Computed values

1. Hf$_2$TaNbN$_4$ in P$\bar{6}$m2, tin dopant on a hafnium site (Sn$_\text{Hf}$), 1/8 substitution: r2SCAN meta-GGA density of states N(E) averaged over approximately E$_F$ ± 0.4 eV 0.332 states/eV per atom
2. TaNbCo$_4$ in P$\bar{3}$m1, zirconium dopant on a tantalum site (Zr$_\text{Ta}$), doped with 25% zirconium: DFT (PBE) density of states N(E) averaged over approximately E$_F$ ± 0.4 eV 1.460 states/eV per atom, spin polarization ratio near the Fermi energy -10.53 %, total magnetization of the cell 8.453 Bohr magnetons, maximum atom-resolved spin moment 0.898 Bohr magnetons
3. CdCu$_3$S$_4$ in P3m1, neutral vacancy on the copper sublattice (V$_\text{Cu}$) (site 2 of 3), supercell of 32 atoms: DFT (PBE) density of states N(E) averaged over approximately E$_F$ ± 0.4 eV 0.698 states/eV per atom
4. ZrSnS$_2$Te$_2$ in P3m1, neutral tin-on-tellurium antisite defect (Sn$_\text{Te}$) (next to 3 Sn), supercell of 24 atoms: DFT-LDA density of states N(E) averaged over approximately E$_F$ ± 0.4 eV 0.356 states/eV per atom
5. IrO2 in P42/mnm, neutral O vacancy, 24-atom cell: DFT-LDA density of states N(E) averaged over approximately E$_F$ ± 0.4 eV 0.473 states/eV per atom
6. MnPd$_2$Li in Fm$\bar{3}$m, tin dopant on a lithium site (Sn$_\text{Li}$), 1/8 substitution: DFT (PBEsol) density of states N(E) averaged over approximately E$_F$ ± 0.4 eV 0.358 states/eV per atom, spin polarization ratio near the Fermi energy -20.54 %, maximum atom-resolved spin moment 3.797 Bohr magnetons
7. SnSiGe$_2$ in P3m1: DFT-LDA density of states N(E) averaged over approximately E$_F$ ± 0.4 eV 0.092 states/eV per atom, energy relative to the composition-weighted average of SnSi$_3$ and SnGe$_3$ in their P3m1 forms 5.807 meV atom⁻¹
8. YScNb2Se12, sheet: DFT (PBE) density of states N(E) averaged over approximately E$_F$ ± 0.4 eV 0.317 states/eV per atom, mixing energy relative to isostructural YNbSe$_6$ and ScNbSe$_6$ sheets 1.409 meV atom⁻¹
9. Ta$_3$WSi$_2$ in C2: DFT (PBEsol) (remark: doubtful: the average over energy may be far from the value at the Fermi level itself, and can even change the other way) density of states N(E) averaged over approximately E$_F$ ± 0.4 eV 0.630 states/eV per atom
10. LaYSi in I4/mmm, neutral vacancy on the yttrium sublattice (V$_\text{Y}$), supercell of 30 atoms: DFT (PBE) density of states N(E) averaged over approximately E$_F$ ± 0.4 eV 0.953 states/eV per atom
11. Pt2BiSn in P-6m2: r2SCAN meta-GGA density of states N(E) averaged over approximately E$_F$ ± 0.4 eV 0.401 states/eV per atom
12. W2C in Pbcn, neutral O interstitial, 24-atom cell: DFT (PBEsol) density of states N(E) averaged over approximately E$_F$ ± 0.4 eV 0.457 states/eV per atom
13. NbAl in Cmmm: WC density of states N(E) averaged over approximately E$_F$ ± 0.4 eV 0.545 states/eV per atom
14. HfMoN$_2$ in P$\bar{6}$m2, oxygen dopant on a nitrogen site (O$_\text{N}$), 1/18 substitution: DFT-LDA density of states N(E) averaged over approximately E$_F$ ± 0.4 eV 0.321 states/eV per atom
15. SnGe in F$\bar{4}$3m, antimony dopant on a tin site (Sb$_\text{Sn}$), 1/16 substitution: DFT (PBEsol) (remark: doubtful) density of states N(E) averaged over approximately E$_F$ ± 0.4 eV 0.138 states/eV per atom
16. W$_2$MoVS$_8$ in P3m1, antimony dopant on a sulfur site (Sb$_\text{S}$) (site 6 of 8), doped with 3.12% antimony: PBE+D3(BJ) density of states N(E) averaged over approximately E$_F$ ± 0.4 eV 0.248 states/eV per atom, spin polarization ratio near the Fermi energy -16.71 %, total magnetization of the cell 2.986 Bohr magnetons, maximum atom-resolved spin moment 0.697 Bohr magnetons
17. RuPt in P$\bar{6}$m2, neutral vacancy on the platinum sublattice (V$_\text{Pt}$), supercell of 36 atoms: DFT (PBEsol) density of states N(E) averaged over approximately E$_F$ ± 0.4 eV 1.351 states/eV per atom
18. C49-TiSi$_2$, tungsten dopant on a titanium site (W$_\text{Ti}$), 1/10 substitution: DFT-LDA density of states N(E) averaged over approximately E$_F$ ± 0.4 eV 0.327 states/eV per atom
19. Hf4C3N in R-3m, neutral N vacancy, 32-atom cell: DFT (PBE) density of states N(E) averaged over approximately E$_F$ ± 0.4 eV 0.182 states/eV per atom
20. TaSiC2 in P63mc, neutral Si-on-Ta antisite, 32-atom cell: DFT (PBE) density of states N(E) averaged over approximately E$_F$ ± 0.4 eV 0.324 states/eV per atom
21. Ba$_4$BiP in Cmcm: rev-vdW-DF2 density of states N(E) averaged over approximately E$_F$ ± 0.4 eV 0.552 states/eV per atom, ω$_{max}$(Γ) of the simulation cell 166.6 1/cm
22. Mn$_2$IrGe in F$\bar{4}$3m: r2SCAN meta-GGA density of states N(E) averaged over approximately E$_F$ ± 0.4 eV 0.879 states/eV per atom, spin polarization ratio near the Fermi energy -46.99 %, maximum atom-resolved spin moment 3.317 Bohr magnetons
23. Au$_5$CuSn$_6$ in C2/m, cadmium dopant on a gold site (Cd$_\text{Au}$) (site 1 of 3), 1/15 substitution: DFT (PBEsol) density of states N(E) averaged over approximately E$_F$ ± 0.4 eV 0.394 states/eV per atom
24. Zr$_2$Ti$_3$ in Cm, niobium dopant on a titanium site (Nb$_\text{Ti}$) (site 2 of 6), 1/18 substitution: DFT (PBEsol) (remark: doubtful: the average over energy may be far from the value at the Fermi level itself, and can even change the other way) density of states N(E) averaged over approximately E$_F$ ± 0.4 eV 1.314 states/eV per atom
25. NbW$_2$MoS$_8$ in P3m1, neutral vacancy on the tungsten sublattice (V$_\text{W}$) (site 1 of 2), supercell of 36 atoms: rev-vdW-DF2 density of states N(E) averaged over approximately E$_F$ ± 0.4 eV 0.242 states/eV per atom
26. Re$_2$RuB$_2$ in P4/mbm: DFT (PBEsol) density of states N(E) averaged over approximately E$_F$ ± 0.4 eV 0.590 states/eV per atom
27. FeCo$_2$NiB$_2$ in Cm: r2SCAN meta-GGA density of states N(E) averaged over approximately E$_F$ ± 0.4 eV 0.679 states/eV per atom, spin polarization ratio near the Fermi energy -62.14 %, maximum atom-resolved spin moment 2.467 Bohr magnetons
28. ZrTiSe2Te2, sheet: DFT (PBEsol) density of states N(E) averaged over approximately E$_F$ ± 0.4 eV 0.336 states/eV per atom
29. MgNiH$_3$ in Pm$\bar{3}$m: DFT (PBEsol) density of states N(E) averaged over approximately E$_F$ ± 0.4 eV 0.123 states/eV per atom
30. rutile VO$_2$: RPBE+U density of states N(E) averaged over approximately E$_F$ ± 0.4 eV 0.651 states/eV per atom
31. AuCuAl$_4$ in I422, neutral aluminum-on-copper antisite defect (Al$_\text{Cu}$), supercell of 24 atoms: DFT (PBEsol) density of states N(E) averaged over approximately E$_F$ ± 0.4 eV 0.295 states/eV per atom
32. MgMo$_4$Al in C2/m: DFT (PBE) density of states N(E) averaged over approximately E$_F$ ± 0.4 eV 0.738 states/eV per atom